DFT results

r2SCAN meta-GGA run on 2H-CuAlO2 in P63/mmc, Br substituting for O, 1 in 16 finished: cell length a = 2.890 Å, c lattice constant = 11.68 Å, average nearest-neighbor distance at the 4-coordinate dopant site = 2.463 Å, relative change in volume per atom = 6.335 %
r2SCAN meta-GGA run on BaRh4Sn6 in I-42m finished: density of states within about 0.4 eV of the Fermi energy = 0.298 states/eV per atom
DFT (PBEsol) run on Ni4HfMg3 in P4/mmm finished: volume per atom = 14.3 A^3/atom
TPSSh run on GaTlK2F6 in R-3 finished: calculated largest eigenvalue gap in the neighborhood of the Fermi level = 5.702 eV, calculated HOMO-LUMO gap = 5.702 eV